First-principles data

r2SCAN predicts that Mo0.72Ti0.16Ta0.12 glass (remark: a learned potential made the glass; some cells are partly ordered; this method failed its lab check) has a total thermal conductivity (100 K) of 2.62 W/(m K), a total thermal conductivity (150 K) of 3.75 W/(m K), a total thermal conductivity (200 K) of 4.83 W/(m K), a total thermal conductivity (250 K) of 5.88 W/(m K), a total thermal conductivity (400 K) of 9.03 W/(m K) and a total thermal conductivity (500 K) of 11.1 W/(m K).

r2SCAN predicts that amorphous Zr59Ta34Ni7 (remark: a learned potential made the glass; this method failed its lab check) has a total thermal conductivity (600 K) of 11.1 W/(m K).

r2SCAN predicts that Ni0.57Zr0.35Si0.08 glass (remark: a learned potential made the glass; this method failed its lab check) has a total thermal conductivity (600 K) of 8.82 W/(m K).

r2SCAN gives W0.67N0.33 glass (remark: a learned potential made the glass; this method failed its lab check) a total thermal conductivity (600 K) of 7.70 W/(m K).

r2SCAN gives W0.58B0.27Ta0.15 glass (remark: a learned potential made the glass; this method failed its lab check) a total thermal conductivity (600 K) of 9.33 W/(m K).

r2SCAN gives amorphous Ta71Ni18Ti11 (remark: a learned potential made the glass; this method failed its lab check) a total thermal conductivity (600 K) of 10.4 W/(m K).

r2SCAN predicts that Mo0.68Ni0.18P0.14 glass (remark: a learned potential made the glass; this method failed its lab check) has a total thermal conductivity (100 K) of 2.31 W/(m K), a total thermal conductivity (150 K) of 3.30 W/(m K), a total thermal conductivity (200 K) of 4.24 W/(m K), a total thermal conductivity (250 K) of 5.16 W/(m K), a total thermal conductivity (400 K) of 7.92 W/(m K) and a total thermal conductivity (500 K) of 9.78 W/(m K).

r2SCAN gives amorphous Cu57Ta37Zr6 (remark: a learned potential made the glass; the alloy has partly unmixed; this method failed its lab check) a total thermal conductivity (600 K) of 10.2 W/(m K).

r2SCAN gives Ni0.5W0.33B0.17 glass (remark: a learned potential made the glass; this method failed its lab check) a total thermal conductivity (100 K) of 2.03 W/(m K), a total thermal conductivity (150 K) of 2.88 W/(m K), a total thermal conductivity (200 K) of 3.69 W/(m K), a total thermal conductivity (250 K) of 4.49 W/(m K), a total thermal conductivity (400 K) of 6.91 W/(m K) and a total thermal conductivity (500 K) of 8.56 W/(m K).

r2SCAN gives titanium-aluminum glass (75 at.% Ti and 25 at.% Al) (remark: a learned potential made the glass; some cells are partly ordered; this method failed its lab check) a total thermal conductivity (600 K) of 8.09 W/(m K).

r2SCAN gives amorphous Ni54N27Zr19 (remark: a learned potential made the glass; the alloy has partly unmixed; this method failed its lab check) a total thermal conductivity (600 K) of 6.56 W/(m K).

r2SCAN gives amorphous Cu64La23Al13 (remark: a learned potential made the glass; this method failed its lab check) a total thermal conductivity (600 K) of 10.6 W/(m K).